1. Sn<sub>2</sub>TiPbO<sub>6</sub> (P4mm): MACE-MPA-0 (machine-learned potential) (remark: doubtful: it relaxed to a cell whose proportions differ from the given one's by over 8%) formation energy per atom -2.0 eV/atom
2. Pb<sub>2</sub>Cd<sub>2</sub>SnSe<sub>5</sub> (R-3m), R-3m configuration, 25% heteroatomic pairs: PET-OMat-S (machine-learned potential) formation energy per atom -0.5 eV/atom
3. Zr<sub>5</sub>NbC<sub>2</sub>As<sub>2</sub> (Amm2): TM calculated bandgap energy 0.0 eV
4. AuAg<sub>6</sub> (R-3m), pressurized to 5 GPa: GFN1-xTB (tight binding) V/N 18 Å³/atom
5. Sr3Al2Ge2 (Immm), -2.25% biaxial strain in the (100) plane, other dimensions held: PET-OMAD-S (machine-learned potential) strain energy per atom 8.740 meV/atom, average of the two in-plane principal stresses (tension taken as positive) -2.374 GPa
6. V4AlB5 (Amm2), at 3 GPa: r²SCAN density of states N(E) averaged over approximately E<sub>F</sub> ± 0.2 eV 0.441 states/eV per atom
7. TaIr<sub>2</sub> (Cmmm): r²SCAN density of states N(E) averaged over approximately E<sub>F</sub> ± 0.2 eV 0.434 states/eV per atom
8. BaAu<sub>2</sub>Si (P6<sub>3</sub>/mmc): PBEsol+D3(BJ) (remark: doubtful: the average over energy may be far from the value at the Fermi level itself, and can even change the other way) density of states N(E) averaged over approximately E<sub>F</sub> ± 0.2 eV 0.453 states/eV per atom
9. Ge3Cl2Br4 (P-3m1), +1.2% biaxial strain in the (0001) plane: rev-vdW-DF2 effective mass of electrons 0.44 m₀
10. Nb<sub>4</sub>CrOsB<sub>4</sub> (P4/m): PBEsol+SOC calculated bandgap energy 0.0 eV
11. ordered NiCoSi<sub>0.75</sub>Ge<sub>0.25</sub> (Pm): GGA-PBEsol density of states N(E) averaged over approximately E<sub>F</sub> ± 0.4 eV 0.809 states/eV per atom
12. MoCr<sub>4</sub>Al (F-43m): r²SCAN cell length a 6.723 Å, theoretical density 7.235 g/cm^3, mean distance to the closest neighbouring atom 2.511 Å, shortest center-to-vertex distance in the Al coordination polyhedron 2.787 Å, maximum distance from Al to its first-shell neighbors 2.911 Å
13. Ag<sub>10</sub>AlCd (C2/m): TM density of states N(E) averaged over approximately E<sub>F</sub> ± 0.4 eV 0.285 states/eV per atom
14. Mn<sub>3</sub>Co<sub>2</sub>PtNi<sub>2</sub> (Fmmm): PBEsol+DMFT largest long-lived d-shell local moment in the paramagnetic state 3.185 μ_B, maximum instantaneous local moment of a d shell 3.428 μ_B
15. Co3Ni2 (P-3m1): PET-OMat-S (machine-learned potential) bulk elastic modulus 165 GPa
16. NiCo<sub>4</sub>Pd (P3m1), same cell size and shape as PtCo<sub>4</sub>Pd: DFT-LDA density of states N(E) averaged over approximately E<sub>F</sub> ± 0.2 eV 0.959 states/eV per atom, spin polarization near E<sub>F</sub> -63.71 %, max. atomic spin moment m<sub>s</sub> 1.828 μ_B
17. PbBi<sub>2</sub>Te<sub>2</sub>Se<sub>2</sub> (P2/m), +3% uniaxial strain parallel to [100]: revTPSS effective mass of electrons 0.15 m₀
18. ZrO<sub>2</sub> (Pca2<sub>1</sub>), ε<sub>biax</sub> = -3% in the (010) plane: HSE effective mass of electrons 1.59 m₀
19. AuAl<sub>3</sub>In<sub>2</sub>Se<sub>8</sub> (P-4): PET-OMat-S (machine-learned potential) V/N 27 Å³/atom
20. MgGe<sub>2</sub>O<sub>5</sub> (Cmcm): rigid-ion Morse (force field) lowest optical-branch frequency at the BZ center (negative for an imaginary mode) 104.4 1/cm
21. 1T-PdSe<sub>2</sub>, -1.2% uniaxial strain parallel to [0001]: DFT-LDA calculated bandgap energy 0.0 eV; vs measured: unstrained PdSe2 (Pbca): band gap = 0.4 eV (thermal gap)
22. Mg<sub>3</sub>Zn<sub>2</sub>CdS<sub>3</sub>Se<sub>3</sub> (Cm): HSE cell length a 15.07 Å, length of lattice vector b 4.062 Å, lattice parameter c 9.671 Å, theoretical density 3.772 g/cm^3, mean distance to the closest neighbouring atom 2.441 Å, ∠(a, c) of the conventional cell 105.1 degrees
23. ZrNbZn6 (Amm2): r²SCAN V/N 16 Å³/atom
24. Pb2RuBiO6 (Fm-3m), on the lattice of Ba2RuBiO6: GGA-PBEsol magnetic moment 0.3 μ_B/atom
25. YAuO<sub>2</sub> (P6<sub>3</sub>/mmc), ε<sub>biax</sub> = +0.5% in the (0001) plane: HSE06@PBE calculated minimum vertical band gap 3.416 eV
26. Mg<sub>6</sub>Pt<sub>2</sub>Ag (P-3m1): r²SCAN theoretical density 6.751 g/cm^3, mean distance to the closest neighbouring atom 2.702 Å, cell length a 4.607 Å, lattice parameter c 8.617 Å, mean Pt-site bond distance (CN = 14) 3.019 Å
27. TaAl<sub>2</sub>O<sub>4</sub> (Imma), same cell size and shape as TaGa<sub>2</sub>O<sub>4</sub>: r²SCAN mean distance to the closest neighbouring atom 1.830 Å, average distance from the Al site to its first coordination shell 2.157 Å
28. Bi<sub>2</sub>Si<sub>3</sub>O<sub>9</sub> (P6<sub>3</sub>/m), (10-10) in-plane biaxial strain of +1.5%, no out-of-plane cell relaxation: HSE calculated minimum vertical band gap 5.117 eV
29. Bi<sub>2</sub>TeI (R-3m): r2SCAN+D3(BJ) V/N 38 Å³/atom
30. Ta<sub>2</sub>MnIn (P4/mmm): vdW-DF2 density of states N(E) averaged over approximately E<sub>F</sub> ± 0.2 eV 0.730 states/eV per atom, single-crystal elastic constant C11 289.1 GPa, single-crystal elastic constant C12 70.92 GPa, single-crystal elastic constant C13 71.14 GPa, single-crystal elastic constant C33 194.8 GPa, ν (Hill average) 0.319
31. Ti2NbGe2 (P4/mbm): HSE V/N 16 Å³/atom
32. ordered YPt<sub>5</sub>Al<sub>1.5</sub>Ga<sub>0.5</sub> (Amm2): GGA-PBEsol density of states N(E) averaged over approximately E<sub>F</sub> ± 0.4 eV 0.238 states/eV per atom